First-principles data

When K in an interstitial position in ferroelectric orthorhombic hafnium oxide is calculated with DFT-HSE06 (remark: the carriers may be the host's own; a lower state may be missing; the host's gap may be too narrow; this method missed its lab check), the ε(+1/0) − Ev is 4.80 eV and the Ec − ε(+1/0) is 1.27 eV.
When interstitial O in amorphous InGaZnO4 (cooled at 3 K/ps) (at a site where it rests at charge 0 as a peroxide ion, with O bonded to Ga at 1.89 Å, In at 2.19 Å, and O bonded to Zn at 1.96 Å, In at 2.25 Å, Ga at 2.33 Å) is calculated with DFT-HSE06 (remark: a learned potential made the glass; not checked against measurements, and a related check on crystals missed; one site in one model), the ε(0/-2) − Ev is 1.46 eV.
We ran DD-RSH-CAM on a Be-on-B substitution in Al7BN8 [#8] (alloy with ordered site occupancies) (remark: a lower state may be missing; this method missed its lab check) and found that its ε(0/-1) − Ev is 1.49 eV and its Ec − ε(0/-1) is 4.42 eV.
When a missing Si atom in 3C-silicon carbide (overall spin moment 0 μB when the defect charge is 0, 1 μB when it is -1, metastable arrangement when it is -1) is calculated with DD-r2SCAN (remark: the spin is unsure; may be a broken-symmetry spin state), the ε(0/-1) − Ev is 1.81 eV and the Ec − ε(0/-1) is 0.79 eV.
We ran r2SCAN with HSE06 band edges on Mo on a lattice site in diamond cubic silicon (remark: less sure for a partly filled d or f shell; a charge may not be stable) and found that its ε(0/-1) − Ev is 1.12 eV and its Ec − ε(0/-1) is 0.02 eV. Experimentally, Si (Fd-3m) has a defect level above the valence band of 0.3 eV (for Mo, acceptor).
We ran DD-RSH-CAM on C in an interstitial position in yttrium aluminum nitride YAl3N4 [#8] (alloy with ordered site occupancies) (remark: a lower state may be missing; a charge may not be stable; this method missed its lab check) and found that its ε(+1/0) − Ev is 3.11 eV, its Ec − ε(+1/0) is 1.16 eV, its ε(0/-1) − Ev is 3.12 eV and its Ec − ε(0/-1) is 1.15 eV.
We ran DFT-r2SCAN on an O self-interstitial in tetragonal rutile tin dioxide (energetically preferred configuration in each charge state) (remark: one charge would lose its carrier to a band; not checked against measurements) and found that its ε(+1/0) − Ev is 0.00 eV, its pressure dependence of the (+1/0) level above EV, d(ET − EV)/dP is -16 meV/GPa and its rate of change with pressure of EC − ET for the (+1/0) level is 69 meV/GPa.
When interstitial S inside the layer in free-standing monolayer MoS2 (2H) under 4% biaxial tension is calculated with r2SCAN+rVV10 (remark: the carrier is lower when delocalised; the same atoms are lower as another defect; such values missed their lab check), the ε(0/-1) − Ev is 1.31 eV, the Ec − ε(0/-1) is -0.43 eV and the vacuum-aligned ε(0/-1) is -4.59 eV.
When Si on Zn's site in zinc-blende ZnSe [F-43m] is calculated with DD-RSH-CAM, the ε(+2/0) − Ev is 2.17 eV and the Ec − ε(+2/0) is 0.91 eV.
We ran DFT-HSE06 on Mn on Ga's site in alpha-Ga2O3 [R-3c] (remark: less sure for a partly filled d or f shell; the host's gap may be too narrow; this method missed its lab check) and found that its ε(+1/0) − Ev is 2.45 eV, its Ec − ε(+1/0) is 2.19 eV, its ε(0/-1) − Ev is 3.37 eV and its Ec − ε(0/-1) is 1.26 eV.
When a Mo-on-Ga substitution in gallium aluminum nitride GaAl7N8 [#8] (alloy with ordered site occupancies) is calculated with r2SCAN with HSE06 band edges (remark: less sure for a partly filled d or f shell; an unsure finite-size correction; the host's gap may be too narrow), the ε(+3/+2) − Ev is 1.18 eV and the Ec − ε(+3/+2) is 4.05 eV.
We ran DD-RSH-CAM + a hydrogenic model with r2SCAN's band mass on Ta in an interstitial position in wurtzite indium nitride (remark: an unsure finite-size correction; a lower state may be missing; spin-orbit coupling matters here, and is left out; less sure for a partly filled d or f shell; this method missed its lab check) and found that its ε(+1/0) − Ev is 0.68 eV and its Ec − ε(+1/0) is 0.00 eV.